cadmium tin phosphide chalcopyrite, [110]–[001] shear strain: +5.4% by HSE06 -> average electron effective mass 0.08 m_0; vs lab value: unstrained CdSnP2 (I-42d): electron mass 0.035 m_e (density-of-states)
GaAlP2 (Cm) by PBEsol (remark: doubtful) -> average electron effective mass 0.31 m_0
C8H6N2O2S4 (P-1), at 1 GPa by rVV10 -> average electron effective mass 0.81 m_0
Pb2AlNbO6 (lead aluminum niobium oxide) (#225) by r2SCAN (remark: doubtful) -> average electron effective mass 0.67 m_0